Ag (No. 225), rhenium replacing silver at the pure edge (1/2)⟨110⟩ dislocation, Burgers vector 1/2⟨110⟩, line along ⟨112⟩, glide plane (111), one defect per 9.9 Å of line by PBEsol => distance from Re to its nearest atom (at the core) 2.77 Å, Löwdin charge of Re (at the core) -0.44 e, distance of its best site from the core's centre 6.3 Å, excess Voronoi volume of its best site in the clean core -1.3 %